4H-SiC (P63mc), As on Si's site next to vanadium (V, which isn't a vacancy) on Si's site, 4H polytype, charge 0, spin 1, on the hexagonal site of Si and the quasi-cubic site of Si, about Cs symmetry, nucleus: Si with 4 C at 1.84 to 1.90 Å, 3.09 Å from the atom with the most spin, mean of 2 alike by HSE -> net spin on the atom (in its Voronoi cell) 0.009 electrons, net s spin on the atom (in its PAW sphere) 0.003 electrons, net p spin on the atom (in its PAW sphere) 0.004 electrons, net d spin on the atom (in its PAW sphere) -0.001 electrons
hafnium oxide (HfO₂) (Pca2₁, #29), Si_Hf-Zr_Hf, charge +1, spin 1/2, about C1 symmetry, nucleus: Hf with 7 O at 2.10 to 2.24 Å, 3.62 Å from the atom with the most spin by DD-PBE0 on HSE06 geometries (remark: the electron may be partly the host's own) -> net spin on the atom (in its Voronoi cell) -0.001 electrons